Calculated properties

amorphous InGaZnO4 (cooled at 270 K/ps), Ga atom (bonded to 5 O; 3.80 Å from the defect) at an O vacancy holding one H (charge +1; as H on metal; the missing O was bonded to 1 In and 2 Zn; nearest metals Zn at 1.8 Å, In at 2.2 Å, Zn at 2.3 Å, In at 2.8 Å and Ga at 3.1 Å) by r2SCAN (remark: not checked against measurements; a learned potential made the glass; includes a lasting rearrangement of the glass; without the cell's charged background, about 0.2 eV higher per unit of positive charge; with the core hole its sign may differ) => initial-state Ga 1s core-level binding energy shift relative to the Ga average in the defect-free film -0.22 eV, defect-induced initial-state shift in the Ga 1s binding energy of the same atom -0.11 eV